With scalar-relativistic CCSD(T), we obtain for an isolated pair of neutral Sn and Ba atoms (lowest electronic state found, relative to the separate atoms) (remark: not checked against measurements) an E_int at R = 2.8 Å of -0.646 eV.
With r2SCAN+rVV10, we obtain for one NO molecule in a-SiOCN containing 11 at.% H (Si₄₀O₄₀N₁₈C₁₀H₁₄ cell) (remark: not checked against measurements; the glass is a bond-switching model; the search can miss sites where the gas takes an electron or reacts; in some cells the top is approximate, as no saddle converged, or the gas only turns or shifts at the saddle) a permeation energy barrier ΔE_perm (top of the easiest pathway through the glass, with the free gas as zero), median value for 5 cells of 0.38 eV, a permeation barrier including zero-point energy, from the gas phase to the top of the easiest path through the glass (median over 5 cells) of 0.43 eV, a median percolation barrier for diffusion through 5 glass cells, each measured from its deepest site of 0.76 eV and a ZPE-corrected Ea for diffusion (energy maximum on the lowest-barrier route through the amorphous solid, relative to the deepest site, median of 5 cells) of 0.78 eV.
Calculations on Ir in Fm-3m (in tension along [221], other stresses relaxed) with DFT-r2SCAN yield a lowest vibrational frequency of a small supercell strained 5% in tension (rigid translations removed, imaginary shown as negative) of 1.92 THz.
With PBEsol on r2SCAN geometries, we obtain for V on Au's site at the top of the slip by 1/6[11-2] on (111) in Au in Fm-3m (remark: not checked against measurements) a ΔE_seg (site adjacent to the fault plane, nearest position, negative = segregation favored) of 0.124 eV and a segregation energy at the lowest-energy site near the fault (negative = bound) of 0.006 eV.
With RPBE//rev-vdW-DF2, we obtain for cyclo[C(C(C)(CH₃))CHCHC(CH₃)CHCH]* → cyclo[C(C(C)(CH₃))CHCHC(CH₂)CHCH]* + H* on Ru(0001) (remark: not checked against measurements) an energy of reaction with all species adsorbed separately of -0.12 eV.
Calculations on rocksalt-structured AlN with 16.7% of its cation sites taken by Zn and 8.33% by V (0 GPa, Al₃₆Zn₈V₄N₄₈ quasirandom supercell, single configuration) with DFT-r2SCAN (remark: the same calculation in r2SCAN+rVV10 missed its lab check) yield a ΔE relative to wurtzite of 395.6 meV per formula unit.
With r2SCAN + Boltzmann transport with electron-phonon scattering, we obtain for fcc ScH₂ (remark: this method missed its lab check) an intrinsic (phonon-limited) resistivity ρ at 295 K of 14.7 μΩ cm and an electron mean free path λ at 295 K, from the ρλ product and the phonon-limited resistivity of 8.62 nm.
With DFT (LDA), we obtain for Ce-doped polar orthorhombic (Pca2_1) HfO₂ with Ce on 12.5% of cation sites, the dopants filling adjacent cation planes normal to the polar phase's c axis in turn (Hf₂₈Ce₄O₆₄ cell at zero stress, coherent polarization reversal along the Pbcm pathway, O ions moving across the cation planes) (remark: not checked against measurements) a polarisation switching barrier of 161.8 meV per formula unit, an E_reversed − E_initial (dopants fixed in place) of -0.1 meV per formula unit and a spontaneous polarisation along c, taken as half the switched charge of 71.4 μC/cm2.
With DFT-r2SCAN, we obtain for an O atom (bonded to 1 Ga and 3 Zn; 1.57 Å from the defect) at an O vacancy (charge +2; the missing O was bonded to 1 Ga and 3 Zn; nearest metals Zn at 2.1 Å, Ga at 2.3 Å, Zn at 2.5 Å, Zn at 2.6 Å and Zn at 3.1 Å) in amorphous oxide with a metal composition of In:Ga:Zn = 1:3:6 (remark: not checked against measurements; a learned potential made the glass; includes a lasting rearrangement of the glass; without the cell's charged background, about 0.2 eV higher per unit of positive charge; with the core hole its sign may differ) an initial-state O 1s core-level binding energy shift relative to the O average in the defect-free film of 0.45 eV and an O 1s BE shift (initial state only, same atom, defective minus pristine) of 0.43 eV.
Calculations on a W atom (bonded to 5 Se at 2.49 to 2.53 Å and 2 W at 3.09 to 3.11 Å; 2.5 Å from the defect's centre; 3.1 Å into the monolayer WSe2 from the interface) at a Se vacancy (charge 0; 1.6 Å into the monolayer WSe2 from the interface) in a stack of single-layer WSe₂ with an amorphous HfO₂ overlayer with PBEsol ΔSCF on HSE06+D3(BJ) geometries (remark: atoms' shifts narrowly missed their lab check; one small model of the interface) yield an EB(W 4f, with defect) − EB(W 4f, same atom without defect) of -0.01 eV, a W 4f initial-state shift referenced to the same atom without the defect of 0.03 eV and a final-state term of ΔEB(W 4f) relative to the same atom in the defect-free model of -0.04 eV.
Calculations on the reaction Cu(Cp)* → Cu(cyclo[CCHCHCHCH])* + H* on Al-terminated θ-CuAl2(001) with r2SCAN+rVV10//rev-vdW-DF2 (remark: this method puts whole depositions too far uphill) yield an energy of reaction with all species adsorbed separately of 0.11 eV.
Calculations on W at the Si position in 4H-SiC (4H polytype, charge -1, spin 3/2, on the hexagonal site of Si, about C3v symmetry, nucleus: W with 4 C at 2.03 to 2.09 Å, part of the defect and with the most spin) with DD-PBE0 on HSE06 geometries (remark: transition-metal guests' couplings missed their lab check; the orbital term is left out, and may be large; the isotropic part lacks core polarization) yield a dipolar hyperfine constant T(¹⁸³W) (A∥ = A_iso + 2T) of 12.0 MHz.
With RPBE-D3//r2SCAN+rVV10, we obtain for hydroxylated wurtzite ZnO(10-10) with 3.0 terminal OH, 3.0 bridging OH and 3.0 H₂O per nm², with NO adsorbed (adsorbed without dissociation, 0.75/nm²) (remark: not checked against measurements) an adsorption energy E_ads (negative = exothermic) of -0.18 eV.
Calculations on polar orthorhombic (Pca21) Hf0.5Zr0.5O2 with Ba on 6.25% of the cation sites and compensating vacancies on 3.12% of the O sites ((111) film at +2% biaxial strain, one quasi-random Hf15Zr15Ba2O62 cell, single domain, axis 1 the long one and 3 along the polarization as counted from fluorite) with DFT (LDA) (remark: not checked against measurements; the polar phase is strongly distorted; functionals disagree widely) yield a piezoelectric strain coefficient d33,f of a clamped thin film, normal to the film plane of -0.75 pm/V.
Calculations on an O vacancy holding one H in amorphous In-Ga-Zn oxide (In:Ga:Zn = 1:4:1) with DFT-HSE06 (remark: a learned potential made the glass; not checked against measurements) yield a spread (1σ) over sites in the reaction energy per H of H₂ gas filling the vacancy, with charge 0 empty and +1 filled and the Fermi energy at the CBM of 0.38 eV and a spread (1σ) over sites in the reaction energy per H of H₂ gas filling the vacancy, with charge +2 empty and +1 filled and the Fermi energy at the CBM of 0.40 eV.
Calculations on the reaction Ti(CH3CH(CH3)O)2* → Ti(CH3CH(CH3)O)(CH3C(CH3)O)* + H* on Si-terminated C49-TiSi2(021) (axes a < c < b) with rev-vdW-DF2 (remark: this method missed its lab check; the surface itself rearranges; the barrier may be too low, as DFT didn't follow the whole path; the saddle is mainly another motion than the bond's breaking) yield an activation energy from the adsorbed reactant of 1.15 eV.